Simulation summary

VGaF3 in No. 221
functional: PBEsol
largest spin moment on one atom: 2.224 μB

BaVAs2O8 in No. 12, (001) plane strained biaxially by +0.5%
functional: r2SCAN
largest spin moment on one atom: 0.991 μB
energy relative to the unstrained cell: 0.209 meV/atom
mean in-plane stress, positive in tension: 0.778 GPa

Li2CrBr4 in C2/m, +1.6% biaxial strain in the (010) plane, other dimensions held
functional: vdW-DF-C09
largest spin moment on one atom: 3.712 μB

Mn2CuGe in No. 123, collinear uudd ordering
functional: PBEsol
largest spin moment on one atom: 2.546 μB
energy relative to the parallel start: 66.57 meV per Mn atom
density of states within about 0.4 eV of the Fermi level: 0.784 states/eV per atom

La2Mn2O5 in No. 55, sheared by +4.5% between the [001] and [010] axes
functional: PBEsol
largest spin moment on one atom: 2.929 μB
energy relative to the unstrained cell: 4.430 meV/atom
shear stress: 2.608 GPa

Na3Mn2AsO6 in No. 12, at the lattice parameters of Na3Mn2SbO6
functional: r2SCAN
largest spin moment on one atom: 4.495 μB

CoCrS2Br2, sheet
functional: r2SCAN
largest spin moment on one atom: 2.991 μB

Mn2Mo3Pt2Ni3 in P4/mmm, +2% biaxial strain in the (110) plane
functional: PBEsol
remark: doubtful: a reported test of magnetic order or of stability may not show what is said of it
largest spin moment on one atom: 3.377 μB

Sr8RuPtO12 in No. 148
functional: HSE06
largest spin moment on one atom: 1.573 μB

SrRuCoO6 in No. 149
functional: PBEsol
largest spin moment on one atom: 0.626 μB

CsCoZrF7 in No. 63
functional: PBE+U
largest spin moment on one atom: 2.810 μB

ScCuF6 in No. 166
functional: PBEsol
largest spin moment on one atom: 1.054 μB

MgMnCl4 in No. 10
functional: HSE06
largest spin moment on one atom: 4.569 μB

FeSi in No. 216
functional: HSE06
largest spin moment on one atom: 2.636 μB

HfFe2O in No. 65, parallel spin alignment
functional: HSE06
largest spin moment on one atom: 3.128 μB

Cr2O3 in Immm, spins 120° spiral
functional: r2SCAN
largest spin moment on one atom: 2.383 μB
energy relative to the parallel start: -32.32 meV per Cr atom
experimental value: Cr2O3 (R-3c): ordered moment 2.8 μB (for Cr, 4.2 K)

CsScMnCl6 in P312, on the lattice of CsScMnBr6
functional: r2SCAN
largest spin moment on one atom: 4.563 μB

Ba2GaFe3O8 in P3
functional: PBEsol
remark: not the ground state
largest spin moment on one atom: 3.663 μB

Na2FeRuO6 in No. 148
functional: HSE06
remark: doubtful
largest spin moment on one atom: 3.519 μB

Cd2CrAl3O8 in No. 166, sheared by +3.38% between the [11-20] and [0001] axes
functional: r2SCAN
largest spin moment on one atom: 2.902 μB
energy relative to the unstrained cell: 2.305 meV/atom
shear stress: 2.038 GPa

BaFeSbO6 in No. 149, at the lattice parameters of BaRuSbO6
functional: AM05
largest spin moment on one atom: 2.291 μB

NbZrTi2O8 in No. 89
functional: PBEsol
largest spin moment on one atom: 0.536 μB

OsCl4 in No. 65
functional: rev-vdW-DF2
largest spin moment on one atom: 1.272 μB

Sr2RuAlO6 in No. 225
functional: r2SCAN
remark: not the ground state
largest spin moment on one atom: 1.963 μB
median energy of the optical transitions: 5.369 eV